Calculated properties

Q: What does r²SCAN ΔSCF on r²SCAN+rVV10 geometries give for a C atom (in a molecule with no bond to the surface; bonded to 3 F and C; one of 2 alike) of intact adsorbed hexafluoroacetylacetone (enol) on CH3-terminated amorphous SiO2 (4.1 Si-CH3 nm⁻²) (coverage 0.69 per nm²) (remark: its lab check passed, but had no case like this; one small patch, and a learned potential made the glass; at best metastable, as a reacted form is lower)?
A: The C 1s XPS binding energy referred to the vacuum level of the surface before adsorption and calibrated to a single measured peak is 297.58 eV.